hexagonal Pd2Si (P-62m, no. 189), Si-site Sc, the lowest of the inequivalent sites
functional: RPBE on r2SCAN geometries
remark: not checked against measurements
heat of solution of scandium (references: bulk Sc and bulk Si): -0.28 eV

tetragonal Ta (P4_2/mnm, no. 136), substitutional Li atom, the lowest of the inequivalent sites
functional: PBEsol on r2SCAN geometries
remark: not checked against measurements
E_sol(Li) vs. bulk Li: 1.49 eV